DFT results

ordered Tl₂PtSTe₀.₅Se₀.₅ (Cm, #8) by GGA-PBEsol => mean radius of the first coordination shell around the thallium site 3.407 Å
PtLuGe₃ (I4mm, #107) by r²SCAN => calculated density 10.22 g/cm³, mean nearest-neighbour distance 2.575 Å, a-axis length 4.424 Å, c-axis lattice parameter 9.763 Å, average of the 17 shortest interatomic distances from the Lu site 3.331 Å
Mg₂HgS₃ (Cm, #8) by HSE => a-axis length 7.082 Å, unit cell dimension b 4.089 Å, c-axis lattice parameter 10.12 Å, calculated density 4.024 g/cm³, mean nearest-neighbour distance 2.472 Å, average distance between Mg and its 4 nearest neighbours 2.465 Å
ordered Mg₀.₅Zn₀.₅S₀.₂₅Te₀.₇₅ (Pmm2, #25), +3% strain along [100], no Poisson relaxation by r²SCAN => E_strain 5.778 meV atom⁻¹, uniaxial stress (tension positive) 2.111 GPa